First-principles data

r2SCAN run on amorphous InGaZnO4 with a low mass density of 5.53 g cm⁻³, Zn atom (neighbours O at 1.94, 2.15 and 2.26 Å; H at 1.62 Å; nearest metal Zn at 2.80 Å; 1.34 Å from the defect) at an O vacancy holding one H (charge 0; as H on metal; the missing O was bonded to 1 In and 2 Zn; nearest metals Zn at 1.3 Å, Zn at 2.1 Å, In at 2.1 Å, Ga at 3.1 Å and Zn at 3.7 Å) (remark: a learned potential made the glass; it may ionize in a larger cell; this form is never the stable one in HSE06) finished: s-projected atomic spin population (PAW sphere) = 0.015 electrons, np↑ − np↓ within the atomic PAW sphere = 0.027 electrons, d contribution to the atomic spin moment inside the PAW sphere = 0.014 electrons